formula & system & method & smallest bond length r(N–B) at the defect centre [Å] & net integrated spin magnetization [μ_B] \\
\hline
wurtzite AlN & B$_{Al}$-N$_{i}$, Cs-symmetric defect, net charge -1 & DFT (r2SCAN) & 1.468 & 0 \\